Computed values

Within GGA-PBEsol, a (11-20) slab of trigonal SrMgCu2Zn2 in P-3m1, trigonal (6.4 Å slab) (remark: doubtful) is found to have a DOS within ~0.2 eV of E_F of 0.668 states/eV per atom.